{"compound": "InGaZnO4 in a low-density amorphous state at 4.75 g/cm³", "system": "Ga atom (bonded to 4 O; 3.60 Å from the defect) at interstitial H (charge +1; as a hydroxyl; nearest metals Ga at 2.6 Å, In at 2.8 Å, Ga at 2.9 Å, Zn at 3.0 Å and Zn at 3.4 Å)", "method": "HSE06 on r2SCAN geometries", "remark": "such values missed their lab check; a learned potential made the glass; the sign means little, as η is near 1", "⁷¹Ga C_Q [MHz]": 15.0}
{"compound": "amorphous Al2O3 with 7.2 F per nm²", "system": "surface Al atom (bonded to F and 3 O; 1.6 Å below the adsorbate-free surface's top heavy atom) beside intact adsorbed AlMe3, coverage 0.90 per nm²", "method": "r2SCAN ΔSCF on r2SCAN+rVV10 geometries", "remark": "its lab check passed, but had no case like this; one small patch, and a learned potential made the glass; the surface is metastable, as it has a lower form; partly dissociated, with a bond stretched by over 18%; its calibration, in a metal, may not carry over; at best metastable, as a reacted form is lower; a bond of the surface opens", "Al 2p3/2 XPS peak position on a binding-energy scale zeroed at the adsorbate-free surface's vacuum level and calibrated with one measured line [eV]": 81.12}
{"compound": "amorphous In-Ga-Zn oxide (In:Ga:Zn = 1:1:2)", "system": "11 O atoms (those within 4 Å of the defect) at an O vacancy holding one H (charge +1; as H on metal; the missing O was bonded to 2 In and 2 Zn; nearest metals Zn at 1.8 Å, In at 2.1 Å, In at 2.3 Å, Zn at 2.5 Å and In at 3.1 Å)", "method": "r2SCAN", "remark": "not checked against measurements; a learned potential made the glass; without the cell's charged background, about 0.2 eV higher per unit of positive charge", "mean O 1s ΔBE (initial state, same atoms, defective minus defect-free) [eV]": 0.08}
{"compound": "bare Ir(111)", "system": "C atom (in C9H17N2Zr; bonded to 3 H and N; one of 4 alike) of reacted ZrCp(NMe2)3 (split into C9H17N2Zr (on Ir) and C2H6N (on Ir)), coverage 0.98 per nm²", "method": "r2SCAN+rVV10", "remark": "other products may be lower", "minimum bond distance r_min(C–H) [Å]": 1.09, "distance from C to its farthest bonded H neighbor [Å]": 1.11, "carbon–nitrogen bond length [Å]": 1.47, "vertical offset Δz from the highest non-H atom of the pre-adsorption surface [Å]": 2.8}
{"compound": "bare (111)-oriented silver surface", "system": "ordered monolayer of the carboxylic acid C5H10O2 (R-COOH → RCOO* + ½ H2, R = butyl)", "method": "optB88-vdW on rev-vdW-DF2 geometries", "remark": "this kind of calculation missed its lab check", "packing density with the lowest energy per molecule among 3.97, 4.63 and 5.56 [molecules/nm²]": 3.97}
{"compound": "monoclinic HfO2", "space_group": "P21/c", "system": "Pb on Hf's site, net spin 0 μB at charge 0 and 1 μB at charge -1", "method": "HSE06", "remark": "one charge is never the lowest (negative U); the host also self-traps holes; such barriers missed their lab check, and real ones can be far lower", "classical activation energy for hole capture at charge -1, from the CC diagram [eV]": 1.31, "Marcus-theory energy barrier to hole capture, initial charge -1 [eV]": 1.02}
{"compound": "a-InGaZnO (In:Ga:Zn = 2:2:1)", "system": "14 Zn atoms, sample 6, generated by quenching, no defect introduced", "method": "r2SCAN", "remark": "not checked against measurements; a learned potential made the glass", "initial-state Zn 1s core-level shift (CLS) from the mean binding energy of all Zn sites, averaged over the 8 with 4 O nearest neighbours [eV]": 0.04, "initial-state Zn 1s core-level shift (CLS) from the mean binding energy of all Zn sites, averaged over the 5 with 5 O nearest neighbours [eV]": -0.06}
{"compound": "gas-phase dissociative ionization e⁻ + AlMe(nPr) → Al(nPr)⁺ + CH3 + 2 e⁻", "method": "B2GP-PLYP-D3(BJ)//ωB97X-D3(BJ)", "remark": "not checked against measurements", "thermochemical threshold E_th(0 K) [eV]": 9.14}
{"compound": "aqueous cleavage of the Si-O bond of Si(CH3)(OH)2-OSiH3 (a cluster model of a low-k organosilicate) by HF with acetic acid", "system": "3 more waters included explicitly, 1 mol dm⁻³ etchant with its components already associated, proceeds associatively", "method": "LC-ωPBE-D3(BJ)/SMD//B3LYP-D4", "remark": "this method missed its lab check; the change with temperature is unreliable", "base-10 logarithm of the per-bond Eyring rate in s⁻¹ at 80 °C and a pre-associated etchant concentration of 1 mol L⁻¹": 2.1}
{"compound": "amorphous SiO2 with 4.1 Si-CH3 groups/nm²", "system": "C atom (in a molecule with no bond to the surface; bonded to 2 H, C and Si) of intact adsorbed Si(nPr)(OMe)3, adsorbed at a surface density of 0.69 × 10¹⁴ per cm²", "method": "PBEsol ΔSCF on r2SCAN+rVV10 geometries", "remark": "not checked against measurements; one small patch, and a learned potential made the glass", "core-level C 1s binding-energy shift (relative to C bonded to 2 H, C and Si in gaseous Si(nPr)(OMe)3) [eV]": -0.78}
{"compound": "β-Si3N4(0001) surface terminated with 6.0 OH nm⁻² and 6.0 NH nm⁻²", "system": "reaction O-H* + Hf(NMe2)4 → O-Hf(NMe2)3* + HNMe2 (Hf(NMe2)4 = tetrakis(dimethylamido)hafnium) at a full inhibitor layer of bis(dimethylamino)dimethylsilane (bound by SiMe2(NMe2)2 + H* → SiC4H12N* + C2H7N; 2.0 per nm²), less one molecule per cell,, 1.50 nm² periodic slab, gas held at 10 Pa", "method": "transition-state theory on optB88-vdW//r2SCAN+rVV10", "remark": "not checked against measurements; an unconfirmed saddle; the slab has a lower form; with estimated vibrations", "log10 of the rate constant from the adsorbed state in s⁻¹ at 250 °C": 11.5, "decadic logarithm of the reverse reaction rate constant, k in s⁻¹, at 250 °C": 9.8, "log10 of the reactive sticking probability at 250 °C": 0.0}
{"compound": "the gas-phase insertion Si(CH3)3(N(CH3)2) + SiF2 → CH3N(CH3)Si(CH3)2SiF2CH3", "method": "transition-state theory with Eckart tunneling on ωB97M-V//ωB97X-D3(BJ)", "remark": "this method missed its lab check on rates; may be far slower at low pressure", "log₁₀ of the second-order rate constant (cm³ molecule⁻¹ s⁻¹) in the infinite-pressure limit at 100 °C": -33.8, "log₁₀ of the second-order rate constant (cm³ molecule⁻¹ s⁻¹) in the infinite-pressure limit at 200 °C": -30.0, "log₁₀ of the second-order rate constant (cm³ molecule⁻¹ s⁻¹) in the infinite-pressure limit at 300 °C": -27.6, "log₁₀ of the second-order rate constant (cm³ molecule⁻¹ s⁻¹) in the infinite-pressure limit at 400 °C": -25.8}
{"compound": "Ru", "space_group": "P6_3/mmc", "system": "oxygen atoms inserted at random interstitial positions, N_defects/N_sites = 6.2/100", "method": "PBEsol", "root mean square deviation (RMSD) of atomic positions from the lattice sites [Å]": 0.16, "largest principal strain against the perfect crystal at equal volume (in any cell, uncertain by up to 2 points) [%]": 1.4, "average number of ruthenium atoms coordinating an interstitial": 4}
{"compound": "the reaction 3 Ir(acac)3(g) + 5 SiH4(g) → Ir3Si5(s) + 9/2 CH3CHCH2(g) + 9 CH2CO(g) + 9/2 C2H4(g) + 9/2 CO2(g) + 10 H2(g)", "system": "acac: acetylacetonate", "method": "r2SCAN+rVV10//rev-vdW-DF2", "remark": "this method missed its lab check, putting depositions too far uphill", "E_elec(products) − E_elec(reactants) [eV]": 10.97, "reaction free energy at 200 °C with each gas at 1 bar [eV]": -9.20, "reaction free energy at 300 °C with each gas at 1 bar [eV]": -12.95, "reaction free energy at 400 °C with each gas at 1 bar [eV]": -16.69}
{"compound": "NiCp(NO) adsorbed on Ni/Si-terminated NiSi(010) (axes b < a < c)", "method": "detailed balance with unit sticking on r2SCAN+rVV10//rev-vdW-DF2", "remark": "the same calculation in rev-vdW-DF2 missed its lab check on binding energies", "log10 of the desorption rate constant in s⁻¹ at 200 °C": -17.5, "log10 of the desorption rate constant in s⁻¹ at 300 °C": -11.4, "log10 of the desorption rate constant in s⁻¹ at 400 °C": -7.2}
{"compound": "a-InGaZnO (In:Ga:Zn = 1:3:6)", "system": "O atom (bonded to 1 In and 3 Zn at 1.98 to 2.09 Å), sample 1, generated by quenching, no defect introduced", "method": "r2SCAN", "remark": "such values missed their lab check; a learned potential made the glass; the sign means little, as η is near 1", "electric quadrupole coupling constant C_Q of the O-17 nucleus [MHz]": 1.87, "electric field gradient asymmetry parameter": 0.95}